Compound & Space group & System & Theory & Remark & Result \\
\hline
ZrC & Fm-3m & in tension along [100], other stresses relaxed & DFT-r2SCAN & - & lateral strain normal to both the tensile axis and [010] at 1% elongation -0.2 %; lateral strain normal to both the tensile axis and [010] at 2.5% elongation -0.5 %; lateral strain normal to both the tensile axis and [010] at 5% elongation -0.9 %; lateral strain normal to both the tensile axis and [010] at 7.5% elongation -1.2 % \\
RuO2 & P42/mnm & rutile-type structure, in tension along [110], other stresses relaxed & DFT-r2SCAN & run without spin, though a magnetic state lies lower at the highest stress; past the first instability in r2SCAN & lateral strain normal to both the tensile axis and [001] at 5% elongation 0.2 %; lateral strain normal to both the tensile axis and [001] at 6.2% elongation 0.3 %; lateral strain normal to both the tensile axis and [001] at 7.5% elongation 0.5 %; lateral strain normal to both the tensile axis and [001] at 8.8% elongation 0.9 %; lateral strain normal to both the tensile axis and [001] at 9.4% elongation 1.4 % \\
AlV2C & P63/mmc & MAX-phase structure, in tension along [2-1-10], other stresses relaxed & DFT-r2SCAN & run without spin, though a magnetic state lies lower at the highest stress; past the first instability in r2SCAN & lateral strain normal to both the tensile axis and [0001] at 20% elongation -2.3 %; lateral strain normal to both the tensile axis and [0001] at 22.5% elongation -3.1 %; lateral strain normal to both the tensile axis and [0001] at 25% elongation -3.8 %; lateral strain normal to both the tensile axis and [0001] at 27.5% elongation -9.0 % \\
CuI & F-43m & in tension along [111], other stresses relaxed & DFT-r2SCAN & - & lateral strain ε_lat parallel to [1-10] at 1% axial extension -0.3 %; lateral strain ε_lat parallel to [1-10] at 2.5% axial extension -0.7 %; lateral strain ε_lat parallel to [1-10] at 5% axial extension -1.3 %; lateral strain ε_lat parallel to [1-10] at 7.5% axial extension -1.9 %; lateral strain ε_lat parallel to [1-10] at 10% axial extension -2.4 %; lateral strain ε_lat parallel to [1-10] at 12.5% axial extension -2.8 % \\
Pd & Fm-3m & in tension along [111], other stresses relaxed & DFT-r2SCAN & a lower, probably false magnetic state was set aside & lateral strain normal to both the tensile axis and [1-10] at 1% elongation -0.3 %; lateral strain normal to both the tensile axis and [1-10] at 2.5% elongation -0.8 %; lateral strain normal to both the tensile axis and [1-10] at 5% elongation -1.5 %; lateral strain normal to both the tensile axis and [1-10] at 7.5% elongation -2.0 % \\
InP & F-43m & ordered alloy with boron at a site fraction x = 1/8 on the indium sublattice, neutral In7BP8 cell of symmetry F-43m, in tension along [111], other stresses relaxed & DFT-r2SCAN & the structure may change to another form before the highest stress & lateral strain normal to both the tensile axis and [1-10] at 20.3% elongation -2.2 %; lateral strain normal to both the tensile axis and [1-10] at 21.4% elongation -2.2 %; lateral strain normal to both the tensile axis and [1-10] at 22.8% elongation -2.2 %; lateral strain normal to both the tensile axis and [1-10] at 25.3% elongation -2.1 % \\
W & Pm-3n & A15 structure, in tension along [110], other stresses relaxed & DFT-r2SCAN & - & lateral strain normal to both the tensile axis and [001] at 1% elongation -0.5 %; lateral strain normal to both the tensile axis and [001] at 2.5% elongation -1.3 %; lateral strain normal to both the tensile axis and [001] at 5% elongation -2.5 %; lateral strain normal to both the tensile axis and [001] at 7.5% elongation -3.5 %; lateral strain normal to both the tensile axis and [001] at 10% elongation -4.4 %; lateral strain normal to both the tensile axis and [001] at 12.5% elongation -5.3 % \\
Si2N2O & Cmc21 & sinoite structure, axes c < b < a, in tension along [010], other stresses relaxed & DFT-r2SCAN & - & lateral strain normal to both the tensile axis and [100] at 15% elongation -2.6 %; lateral strain normal to both the tensile axis and [100] at 17.5% elongation -3.3 %; lateral strain normal to both the tensile axis and [100] at 20% elongation -4.0 %; lateral strain normal to both the tensile axis and [100] at 22.5% elongation -4.7 %; lateral strain normal to both the tensile axis and [100] at 25% elongation -5.4 %; lateral strain normal to both the tensile axis and [100] at 27.5% elongation -6.2 % \\
TaKO3 & Pm-3m & cubic perovskite structure, in tension along [110], other stresses relaxed & DFT-r2SCAN & run without spin, though a magnetic state lies lower at the highest stress; past the first instability in r2SCAN & lateral strain ε_lat parallel to [001] at 15% axial extension -1.5 %; lateral strain ε_lat parallel to [001] at 17.5% axial extension -1.7 %; lateral strain ε_lat parallel to [001] at 20% axial extension -1.9 %; lateral strain ε_lat parallel to [001] at 22.5% axial extension -2.1 %; lateral strain ε_lat parallel to [001] at 25% axial extension -2.3 %; lateral strain ε_lat parallel to [001] at 27.5% axial extension -2.4 % \\
Mo & Im-3m & ordered alloy with calcium at a site fraction x = 1/16 on the molybdenum sublattice, neutral Mo15Ca cell of symmetry Pm-3m, in tension along [100], other stresses relaxed & DFT-r2SCAN & - & lateral strain normal to both the tensile axis and [010] at 1% elongation -0.3 %; lateral strain normal to both the tensile axis and [010] at 2.5% elongation -0.6 %; lateral strain normal to both the tensile axis and [010] at 5% elongation -1.2 %; lateral strain normal to both the tensile axis and [010] at 7.5% elongation -1.8 %; lateral strain normal to both the tensile axis and [010] at 10% elongation -2.5 %; lateral strain normal to both the tensile axis and [010] at 12.5% elongation -3.2 % \\
LiF & Fm-3m & in tension along [110], other stresses relaxed & DFT-r2SCAN & past the first instability in r2SCAN & lateral strain ε_lat parallel to [001] at 15% axial extension -4.5 %; lateral strain ε_lat parallel to [001] at 17.5% axial extension -5.1 %; lateral strain ε_lat parallel to [001] at 20% axial extension -5.8 %; lateral strain ε_lat parallel to [001] at 22.5% axial extension -6.3 %; lateral strain ε_lat parallel to [001] at 25% axial extension -6.9 %; lateral strain ε_lat parallel to [001] at 27.5% axial extension -7.4 % \\
Cu & Fm-3m & ordered alloy with cadmium at a site fraction x = 1/16 on the copper sublattice, neutral Cu15Cd cell of symmetry Im-3m, in tension along [110], other stresses relaxed & DFT-r2SCAN & - & lateral strain ε_lat parallel to [001] at 1% axial extension -0.9 %; lateral strain ε_lat parallel to [001] at 2.5% axial extension -2.2 %; lateral strain ε_lat parallel to [001] at 5% axial extension -4.6 %; lateral strain ε_lat parallel to [001] at 6.2% axial extension -6.0 %; lateral strain ε_lat parallel to [001] at 7.5% axial extension -7.4 %; lateral strain ε_lat parallel to [001] at 10% axial extension -10.8 % \\
TiN & Fm-3m & ordered alloy with silicon at a site fraction x = 1/8 on the titanium sublattice, neutral Ti7SiN8 cell of symmetry Fm-3m, in tension along [100], other stresses relaxed & DFT-r2SCAN & - & lateral strain normal to both the tensile axis and [010] at 13.8% elongation -2.0 % \\
RuSi & Pm-3m & in compression along [100], other stresses relaxed & DFT-r2SCAN & - & lateral strain ε_lat normal to the plane containing the load axis and [010] at 0.8% longitudinal compressive strain 0.2 %; lateral strain ε_lat normal to the plane containing the load axis and [010] at 2% longitudinal compressive strain 0.4 %; lateral strain ε_lat normal to the plane containing the load axis and [010] at 4% longitudinal compressive strain 0.9 %; lateral strain ε_lat normal to the plane containing the load axis and [010] at 6% longitudinal compressive strain 1.4 %; lateral strain ε_lat normal to the plane containing the load axis and [010] at 8% longitudinal compressive strain 1.9 %; lateral strain ε_lat normal to the plane containing the load axis and [010] at 10% longitudinal compressive strain 2.5 % \\
TaN & P-6m2 & WC-type structure, in tension along [2-1-13], other stresses relaxed & DFT-r2SCAN & past the first instability in r2SCAN & lateral strain normal to both the tensile axis and [01-10] at 15% elongation -3.2 %; lateral strain normal to both the tensile axis and [01-10] at 17.5% elongation -3.8 %; lateral strain normal to both the tensile axis and [01-10] at 20% elongation -4.4 %; lateral strain normal to both the tensile axis and [01-10] at 22.5% elongation -4.9 % \\
SrF2 & Fm-3m & fluorite-type structure, in tension along [110], other stresses relaxed & DFT-r2SCAN & past the first instability in r2SCAN & lateral strain normal to both the tensile axis and [001] at 30% elongation -6.4 %; lateral strain normal to both the tensile axis and [001] at 32.5% elongation -6.7 % \\
Ag & Fm-3m & in tension along [100], other stresses relaxed & DFT-r2SCAN & - & lateral strain normal to both the tensile axis and [010] at 1% elongation -0.4 %; lateral strain normal to both the tensile axis and [010] at 2.5% elongation -1.0 %; lateral strain normal to both the tensile axis and [010] at 5% elongation -1.9 %; lateral strain normal to both the tensile axis and [010] at 7.5% elongation -2.7 %; lateral strain normal to both the tensile axis and [010] at 10% elongation -3.3 % \\
MoP & P-6m2 & WC-type structure, in tension along [0001], other stresses relaxed & DFT-r2SCAN & past the first instability in r2SCAN & lateral strain normal to both the tensile axis and [2-1-10] at 17.5% elongation -5.9 %; lateral strain normal to both the tensile axis and [2-1-10] at 20% elongation -6.8 %; lateral strain normal to both the tensile axis and [2-1-10] at 22.5% elongation -7.7 %; lateral strain normal to both the tensile axis and [2-1-10] at 25% elongation -8.5 %; lateral strain normal to both the tensile axis and [2-1-10] at 27.5% elongation -9.2 %; lateral strain normal to both the tensile axis and [2-1-10] at 30% elongation -9.9 % \\
InN & P63mc & wurtzite structure, in tension along [0001], other stresses relaxed & DFT-r2SCAN & - & lateral strain normal to both the tensile axis and [2-1-10] at 20% elongation -1.8 % \\
HfS2 & P-3m1 & 1T polytype, in tension along [0001], other stresses relaxed & r²SCAN+rVV10 & - & lateral strain normal to both the tensile axis and [2-1-10] at 1% elongation 0.0 %; lateral strain normal to both the tensile axis and [2-1-10] at 2.5% elongation -0.1 %; lateral strain normal to both the tensile axis and [2-1-10] at 5% elongation -0.1 %; lateral strain normal to both the tensile axis and [2-1-10] at 7.5% elongation -0.1 %; lateral strain normal to both the tensile axis and [2-1-10] at 8.8% elongation -0.2 %; lateral strain normal to both the tensile axis and [2-1-10] at 10% elongation -0.2 % \\
ZrB2 & P6/mmm & AlB2-type structure, in tension along [0001], other stresses relaxed & DFT-r2SCAN & - & lateral strain normal to both the tensile axis and [2-1-10] at 1% elongation -0.2 %; lateral strain normal to both the tensile axis and [2-1-10] at 2.5% elongation -0.5 %; lateral strain normal to both the tensile axis and [2-1-10] at 5% elongation -0.8 %; lateral strain normal to both the tensile axis and [2-1-10] at 7.5% elongation -1.2 %; lateral strain normal to both the tensile axis and [2-1-10] at 10% elongation -1.5 %; lateral strain normal to both the tensile axis and [2-1-10] at 12.5% elongation -1.8 % \\
SiO2 & P41212 & α-cristobalite structure, in tension along [110], other stresses relaxed & DFT-r2SCAN & the structure may change to another form before the highest stress; past the peak, where the crystal may have given way; past the first instability in r2SCAN & lateral strain normal to both the tensile axis and [001] at 55% elongation -25.2 % \\
Ru & P63/mmc & ordered alloy with tungsten at a site fraction x = 1/16 on the ruthenium sublattice, neutral Ru15W cell of symmetry P-6m2, in tension along [0001], other stresses relaxed & DFT-r2SCAN & - & lateral strain normal to both the tensile axis and [2-1-10] at 1% elongation -0.2 %; lateral strain normal to both the tensile axis and [2-1-10] at 2.5% elongation -0.5 %; lateral strain normal to both the tensile axis and [2-1-10] at 5% elongation -1.0 %; lateral strain normal to both the tensile axis and [2-1-10] at 7.5% elongation -1.4 %; lateral strain normal to both the tensile axis and [2-1-10] at 10% elongation -1.7 %; lateral strain normal to both the tensile axis and [2-1-10] at 11.2% elongation -1.9 % \\
AlN & P63mc & ordered alloy with carbon at a site fraction x = 1/8 on the aluminum sublattice, wurtzite structure, neutral Al7CN8 cell of symmetry Cm, in tension along [0001], other stresses relaxed & DFT-r2SCAN & the cell distorts with no load, and only one orientation of that was followed & lateral strain normal to both the tensile axis and [-12-10] at 1% elongation -0.2 %; lateral strain normal to both the tensile axis and [-12-10] at 2.5% elongation -0.6 %; lateral strain normal to both the tensile axis and [-12-10] at 5% elongation -1.0 %; lateral strain normal to both the tensile axis and [-12-10] at 7.5% elongation -1.4 %; lateral strain normal to both the tensile axis and [-12-10] at 10% elongation -1.7 %; lateral strain normal to both the tensile axis and [-12-10] at 12.5% elongation -1.8 % \\
ZnS & P63mc & wurtzite structure, in tension along [10-10], other stresses relaxed & DFT-r2SCAN & - & lateral strain normal to both the tensile axis and [-12-10] at 15% elongation -3.4 %; lateral strain normal to both the tensile axis and [-12-10] at 15.4% elongation -3.4 %; lateral strain normal to both the tensile axis and [-12-10] at 15.8% elongation -3.5 %; lateral strain normal to both the tensile axis and [-12-10] at 17.5% elongation -3.7 %; lateral strain normal to both the tensile axis and [-12-10] at 20% elongation -2.6 % \\
Re & P63/mmc & in tension along [2-1-10], other stresses relaxed & DFT-r2SCAN & in r2SCAN the structure is unstable, or nearly so, even before it's strained; the structure may change to another form before the highest stress & lateral strain ε_lat parallel to [0001] at 15.6% axial extension -4.8 %; lateral strain ε_lat parallel to [0001] at 16.2% axial extension -4.9 %; lateral strain ε_lat parallel to [0001] at 17.5% axial extension -5.2 % \\
Co & P63/mmc & in tension along [10-10], other stresses relaxed & DFT-PBEsol & past the first instability in PBEsol & lateral strain normal to both the tensile axis and [-12-10] at 27.5% elongation -8.4 %; lateral strain normal to both the tensile axis and [-12-10] at 30% elongation -9.6 % \\
WS2 & P63/mmc & 2H polytype, in tension along [10-10], other stresses relaxed & r²SCAN+rVV10 & - & lateral strain ε_lat parallel to [-12-10] at 30% axial extension -4.8 % \\
BAs & F-43m & under a constant hydrostatic pressure of 8 GPa, in tension along [111], other stresses relaxed, stress and strain counted from the hydrostatic state & DFT-r2SCAN & - & lateral strain ε_lat parallel to [1-10] at 15% axial extension -1.0 %; lateral strain ε_lat parallel to [1-10] at 17.5% axial extension -1.1 %; lateral strain ε_lat parallel to [1-10] at 18.8% axial extension -1.1 %; lateral strain ε_lat parallel to [1-10] at 20% axial extension -1.1 % \\
Ni2Si & Pnma & Co2Si-type structure, axes b < a < c, in tension along [001], other stresses relaxed & DFT-r2SCAN & - & lateral strain normal to both the tensile axis and [100] at 1% elongation -0.2 %; lateral strain normal to both the tensile axis and [100] at 2.5% elongation -0.6 %; lateral strain normal to both the tensile axis and [100] at 5% elongation -1.5 %; lateral strain normal to both the tensile axis and [100] at 7.5% elongation -2.3 %; lateral strain normal to both the tensile axis and [100] at 10% elongation -3.3 %; lateral strain normal to both the tensile axis and [100] at 12.5% elongation -4.2 % \\
SiC & F-43m & in compression along [110], other stresses relaxed & DFT-r2SCAN & - & lateral strain ε_lat normal to the plane containing the load axis and [001] at 0.8% longitudinal compressive strain -0.1 %; lateral strain ε_lat normal to the plane containing the load axis and [001] at 2% longitudinal compressive strain -0.1 %; lateral strain ε_lat normal to the plane containing the load axis and [001] at 4% longitudinal compressive strain -0.3 %; lateral strain ε_lat normal to the plane containing the load axis and [001] at 6% longitudinal compressive strain -0.4 %; lateral strain ε_lat normal to the plane containing the load axis and [001] at 8% longitudinal compressive strain -0.5 %; lateral strain ε_lat normal to the plane containing the load axis and [001] at 10% longitudinal compressive strain -0.7 % \\
Al2Pt & Fm-3m & fluorite-type structure, in tension along [210], other stresses relaxed & DFT-r2SCAN & past the first instability in r2SCAN & lateral strain ε_lat parallel to [001] at 25% axial extension -7.6 %; lateral strain ε_lat parallel to [001] at 27.5% axial extension -7.9 %; lateral strain ε_lat parallel to [001] at 30% axial extension -8.2 %; lateral strain ε_lat parallel to [001] at 32.5% axial extension -8.5 %; lateral strain ε_lat parallel to [001] at 35% axial extension -8.7 %; lateral strain ε_lat parallel to [001] at 37.5% axial extension -8.8 % \\